## MnRhBe2 (space group Fm-3m), double counting: fixed, bands: pbesol, kelvin: 600
PBEsol+DMFT at 600 K with a fixed double counting, paramagnetic results
DMFT-calculated electronic gap of the paramagnet: 0.0 eV
largest PM-state long-lived site magnetic moment along one axis calculated with DMFT: 2.92 μ_B
largest instantaneous local magnetic moment along one axis from DMFT: 3.17 μ_B

## Al2GeSb2 (space group P63/mmc)
r2SCAN+rVV10 results
total magnetic moment per atom: 0.0 μB/atom